First-principles data

## monoclinic K₃La₂AcS₆ (space group C2/m)
r²SCAN+rVV10 results
electrons per atom (filled shells, K 3p): 6.0
band centre from the valence band top (filled shells, K 3p): -12.34 eV
electrons per atom (filled shells, La 5d): 1.7
electrons per atom (filled shells, La 4f): 0.2
band centre from the valence band top (filled shells, La 4f): -0.48 eV
electrons per atom (filled shells, Ac 6d): 1.8

## monoclinic Au₄AlSn₅ (space group C2/m)
r2SCAN results
formation energy: -0.05 eV per atom

## Rb2W2O7 (space group P21/c)
r2SCAN results
formation energy: -2.39 eV per atom

## trigonal CuMn₂O₆ (space group P3̄1m)
r²SCAN+U+rVV10 results
volume: 10.3 Å³ per atom

## ZrFe4Zn (space group F-43m)
r²SCAN+SOC results
orbital moments (spins along a, Zr): -0.020 μB
orbital moments (spins along a, Fe): 0.044 μB

## cubic GaMo₄Te₈ (space group F4̄3m)
HSE06 results
sizes of the largest moments within atomic spheres (Mo): 0.24 μB

## KRuO4 (space group I41/a)
r2SCAN results
elastic constant (C11): 39.3 GPa
elastic constant (C12): 22.9 GPa
elastic constant (C13): 17.1 GPa
elastic constant (C33): 38.6 GPa
elastic constant (C44): 14.3 GPa
elastic constant (C66): 17.2 GPa

## orthorhombic ZrCo₆Ga₅ (space group Cmmm)
r2SCAN results
mean Bader basin volume (Zr): 12.1 Å³
mean Bader basin volume (Co): 12.6 Å³
mean Bader basin volume (Ga): 12.3 Å³

## Pt3Ga2 (space group P63/mmc)
r2SCAN results
formation energy: -0.63 eV per atom

## rhombohedral K₄Ac₃PaS₈ (space group R3̄m)
r²SCAN+rVV10 results
states at Fermi level with spin-orbit coupling: 0.33 per eV per atom

## rhombohedral Zr₂RhZn₃ (space group R3̄m)
r2SCAN results
formation energy: -0.46 eV per atom

## cubic Lu₃TlC (space group Pm3̄m)
r2SCAN results
interband ε2 (0.5 eV): 22
interband ε2 (0.75 eV): 17
interband ε2 (1 eV): 14
interband ε2 (1.25 eV): 14
interband ε2 (1.5 eV): 15
interband ε2 (2 eV): 20